Computed values

| Crystal | Symmetry | Case | Theory | Calculated Eg [eV] |
|---|---|---|---|---|
| YGaN2 | P-4m2, tetragonal | - | PBE0@PBE | 2.24 |
| Pb2CaCl6 | I4/mmm, tetragonal | - | r2SCAN | 2.89 |
| PdNi2In3 | R3m, rhombohedral | at 4 GPa | PBEsol | 0.00 |
| CoAgAl2 | P4/mmm, tetragonal | at 6 GPa | PBEsol | 0.00 |